Computed values

the reaction CH3OH* → CH3* + OH* on Ir(111) precovered with 2.5 Me-amd per nm² (1.61 nm² cell, Me-amd: N,N'-dimethylacetamidinate) was studied in r2SCAN+rVV10//rev-vdW-DF2 (remark: not checked against measurements), where its reaction energy (each species adsorbed separately) equals -0.17 eV. *NiCl2 + *Zn → *NiCl + *ZnCl on Ni(111) was studied in rev-vdW-DF2 (remark: this method puts whole depositions too far uphill), where its reaction energy (each species adsorbed separately) equals 0.37 eV. the reaction CF4* → CF3* + F* on Pt(111) was studied in rev-vdW-DF2 (remark: not checked against measurements), where its reaction energy (each species adsorbed separately) equals 0.44 eV. Within RPBE//r2SCAN+rVV10, the etch step *TaOCl + *Cl → TaOCl2(g) (the Ta is an adatom, and takes Cl from the terrace) on Ta(110) with 0.8 Cl per nm² on its terrace (1.23 nm² cell) (remark: not checked against measurements) is found to have a reaction energy (to the adsorbed products, before desorption) of 0.89 eV and a reaction energy (to the adsorbed product in its lowest form found) of 0.30 eV.